* triclinic Li2HPS4 (space group P1, No. 1): DFT (LDA) orientationally averaged effective hole mass (harmonic average) 1.490 m0
* HfTiNi2 (space group P21/m), (010) surface, 9.9 Å film: DFT-HSE06 computed bandgap 0.0 eV
* cubic LiCu2Si (space group Fm-3m, No. 225): DFT-r2SCAN computed bandgap 0.0 eV
* stannite Cu2HgGeS4 (space group I-42m, No. 121), Se-for-Cu substitution (Se_{Cu}), 1/8 substitution: DFT-PBEsol lattice constant a 5.490 angstrom, c-axis lattice parameter 10.53 angstrom, relative change in mean atomic volume 1.877 %
* Ga16BiSe15 (space group P3m1): r2SCAN+D3(BJ)-ATM (remark: doubtful) maximum site-projected spin moment 0.093 μB
* hexagonal SrAuBi (11-20) (space group P63mc, No. 186), 7.2 Å slab: DFT (LDA) (remark: doubtful: it includes the strain energy of another functional's geometry) surface energy σ 0.9 J/m2
* hexagonal Ti4Ir3 (space group P63/m, No. 176): PET-OMAD-S (machine-learned potential) formation enthalpy -0.7 eV/atom
* tetragonal VNbO4 (001) (space group I41/a, No. 88), 10.1 Å slab: HISS ionisation energy 7.1 eV
* orthorhombic Sc4InAlN6 (space group Pmm2, No. 25), Pb-for-In substitution (Pb_{In}), 1/4 substitution: r2SCAN+rVV10 ΔE_sub 3.0 eV
* Cr4NiGaS8 (space group I-4m2): DFT-PBEsol electronic density of states near the Fermi level (within about 0.4 eV) 0.440 states/eV per atom, spin polarisation in the vicinity of the Fermi level 57.59 %, maximum site-projected spin moment 2.588 μB
* orthorhombic SrSnO3 (001) (space group Pnma, No. 62), 11.4 Å slab: HSE12s (remark: doubtful: it includes the strain energy of another functional's geometry) surface energy σ 1.4 J/m2
* orthorhombic CsCuSe (space group Cmcm, No. 63): r2SCAN+rVV10+SOC electron band mass 0.39 m0
* Mg2NiO4 (space group Imma): DFT-HSE06 computed maximum gap around the Fermi energy 2.003 eV, computed gap between the highest occupied and lowest unoccupied levels 2.003 eV
* CaSnO3 (space group R-3), (10-11) surface, 13.6 Å film: DFT-r2SCAN surface energy σ 1.5 J/m2
* orthorhombic Ba2CuGa3Al4 (space group C222, No. 21), Si-for-Ga substitution (Si_{Ga}) (5-fold site), 1/9 substitution: DFT-HSE06 electronic density of states near the Fermi level (within about 0.4 eV) 0.281 states/eV per atom
* tetragonal SrMnSb2 (101) (space group P4/nmm, No. 129), 4.1 Å slab: DFT-r2SCAN (remark: not the ground state) vacuum work function 4.0 eV
* Hg4SSe3 (space group Pmn21), Te substituting for Se (site 2 of 2), 1 in 12: MACE-MPA-0+D3(BJ) (machine-learned potential) ΔE_sub 0.3 eV
* hexagonal Laves phase LuRe2 (10-10), 9.2 Å slab: DFT-HSE06 electronic density of states near the Fermi level (within about 0.2 eV) 0.424 states/eV per atom
* CaPd2SiP (space group I4mm): DFT-r2SCAN electronic density of states near the Fermi level (within about 0.4 eV) 0.407 states/eV per atom
* Fe2Zr3Si4, slab model of the (010) surface, ca. 8 Å thick, in the ordered crystal's own setting, outermost Fe sites occupied by Mn: DFT-HSE06 computed bandgap 0.0 eV
* tetragonal La2Pd4Al3Si (space group P-4m2, No. 115), neutral Al on the La site (Al_{La}), supercell size: 30 atoms: DFT-r2SCAN electronic density of states near the Fermi level (within about 0.4 eV) 0.540 states/eV per atom
* Mg3Y3PdGa2 (space group P31m), Ca substituting for Y, 1 in 9: DFT-r2SCAN ΔE_sub 0.8 eV
* monoclinic Ga2Al4P5Se (space group Cm, No. 8), dopants on mutually distant sites: r2SCAN+rVV10 pair interaction energy (negative = attractive) 0.132 eV
* tetragonal GeTe (110) (space group P4/m, No. 83), 13.8 Å slab: DFT-r2SCAN ionisation energy 4.5 eV
* rhombohedral Zr3TaS8 (space group R-3m, No. 166), two-dimensional crystal, 3-layer slab: rVV10 electronic density of states near the Fermi level (within about 0.2 eV) 0.360 states/eV per atom
* orthorhombic Sr3Rh8B6 (space group Fmmm, No. 69): HISS electronic density of states near the Fermi level (within about 0.4 eV) 0.186 states/eV per atom
* ScMnSi, (100) film, about 8 Å thick (on the ordered crystal's own axes), with Cr for the outermost Mn: DFT-HSE06 (remark: doubtful) vacuum work function 3.7 eV
* monoclinic LuS2 (space group C2/m, No. 12): r2SCAN+D4 mean atomic volume 21 Å^3/atom
* orthorhombic LaIrAl2 (001) (space group Cmcm, No. 63), 14.6 Å slab: optB88-vdW vacuum work function 3.6 eV
* monoclinic Zr2TiMoC4 (space group C2/m, No. 12), neutral Ti monovacancy (V_{Ti}), supercell size: 32 atoms: DFT-r2SCAN mean outward displacement of first-shell atoms from the defect site 0.102 angstrom, greatest distance moved by any host atom 0.151 angstrom
* orthorhombic Sr2CrO3 (space group Immm, No. 71): TM electronic density of states near the Fermi level (within about 0.4 eV) 0.346 states/eV per atom, spin polarisation in the vicinity of the Fermi level 61.59 %, maximum site-projected spin moment 2.832 μB
* tetragonal RuNi4Al5 (space group P4/mmm, No. 123): r2SCAN+rVV10 mean atomic volume 12 Å^3/atom